Simulation summary

At the r2SCAN level, WTiO4 (tungsten titanium oxide) (space group I4_1md) shows a formation energy of -2.6 eV/atom.

According to AM05, cubic aluminum phosphide has a hole mass (harmonic mean over directions) of 0.347 m_e.

At the GAM level, In3Al2N4As (space group Imm2) (+1.6% biaxial strain in the (001) plane, other dimensions held) shows a density of states within about 0.2 eV of the Fermi level of 0.090 states/eV per atom, an energy relative to the unstrained cell of 5.527 meV/atom and a mean in-plane stress, positive in tension of 3.520 GPa.

According to r2SCAN, PtSn4S8Se2 (space group P3m1) (remark: doubtful: it includes the strain energy of another functional's geometry) has a formation energy of -0.5 eV/atom.

At the PET-OMat-S (machine-learned potential) level, RuAg6Pd2 (space group Immm) shows a formation energy of 0.2 eV/atom.

At the HSE06 level, Zr3NbAl2C2 (zirconium niobium aluminum carbide) (space group P3m1) shows a density of states within about 0.2 eV of the Fermi level of 0.231 states/eV per atom.

At the r2SCAN level, LaFeNb2O7Br (space group P4/mmm) shows a density of 5.271 g/cm³, a mean distance to the nearest neighbour of 2.058 Å, a lattice constant a of 3.896 Å, a lattice constant c of 11.88 Å and a mean distance from the Fe site to its 2 nearest neighbours of 1.912 Å.

According to MS-B86bl, Ce2Zn17 intermetallic (space group R-3m) has a density of states within about 0.4 eV of the Fermi level of 0.669 states/eV per atom, a spin polarisation near the Fermi level of 57.90 % and a largest spin moment on one atom of 0.710 μB.

According to HSE06, PbBeZn2Te4 (lead beryllium zinc telluride) (space group P3m1) has a formation energy of -0.4 eV/atom.

According to r2SCAN, ScMnSe3 (space group Pnma) has a density of 5.307 g/cm³, a mean distance to the nearest neighbour of 2.549 Å, a lattice constant a of 6.952 Å, a lattice constant b of 9.497 Å, a lattice constant c of 6.384 Å and a mean distance from the Se site to its first shell of neighbours of 2.655 Å.

According to PBEsol, CsRuO3 (cesium ruthenium oxide) (space group P2_1/c) (remark: not the ground state) has a formation energy of -1.3 eV/atom.

At the HSE06 level, BaIrSn intermetallic (space group P4/nmm) shows a volume of 29 Å³/atom.